DFT results

## CsTiSe2 in C2/c
LAK results
magnetic moment: 0.2 μB/atom

## CoIr2Pt in P4mm, uudd state
PBEsol results
magnetic moment: 0.0 μB/atom

## IrCo3Ni in Imm2, +1% biaxial strain in the (010) plane
rVV10 results
magnetic moment: 0.0 μB/atom

## CoCu5Pt in R3m, under biaxial strain of +2.4% in the (0001) plane
HSEsol results
magnetic moment: 0.3 μB/atom